Formula  Space group  Case  Functional  Result
Ni₃Ge₂(0001) surface  R3̄m  18.3 Å film  TASK  density of states within about 0.2 eV of the Fermi level 0.532 states/eV per atom
MgSc₂Pd₃  P3̄m1  -  MACE-MPA-0 (machine-learned potential)  shear modulus (Hill average) 30.66 GPa; Young's modulus (Hill average) 82.86 GPa; elastic constant C11 144.7 GPa; elastic constant C12 72.69 GPa; elastic constant C13 61.67 GPa; elastic constant C33 154.1 GPa
ordered Hf₀.₆Zr₀.₄Se₁.₂Te₀.₈  P3m1  vanadium replacing Zr (site 1 of 2), 1 in 6  TASK  density of states within about 0.4 eV of the Fermi level 0.154 states/eV per atom; spin polarisation near the Fermi level 36.92 %; net spin moment of the cell 1.732 μB; largest spin moment on one atom 2.194 μB
SnZnHg₂S₄  P4̄2m  -  r²SCAN  hole mass (harmonic mean over directions) 0.654 m_e